Simulation summary

1. a-InGaZnO₄, O atom (neighbours Zn at 1.97 Å (which has 4 O), Zn at 2.04 Å (3 O), Zn at 2.07 Å (4 O), In at 2.13 Å (5 O); 2.78 Å from the defect) at an O vacancy (charge 0; the missing O was bonded to 1 Ga and 2 Zn; nearest metals Zn at 1.6 Å, Ga at 1.7 Å, Zn at 1.8 Å, Zn at 2.7 Å and Zn at 3.3 Å): HSE06 ΔSCF on r²SCAN geometries (remark: not checked against measurements; a learned potential made the glass) O 1s XPS binding energy shift vs. the mean over O atoms in the defect-free film 0.38 eV
2. α-cristobalite SiO₂ (101) with silanol number α_OH = 4.9 nm⁻² (single silanols), O atom (in C6H15HfO3; bonded to C and Hf; one of 2 alike) of the adsorbed product of the step O-Hf(OiPr)3* + H2O → O-Hf(OH)(OiPr)2* + iPrOH (earlier: Hf(OiPr)4 monomer binds at O-H and loses OiPr as iPrOH), areal coverage of 0.61 per square nanometer: HSE06 ΔSCF on r²SCAN+rVV10 geometries (remark: not checked against measurements; the product may have lower forms) core-level O 1s binding-energy shift (relative to O bonded to C and Hf in gaseous Hf(OiPr)4) 0.43 eV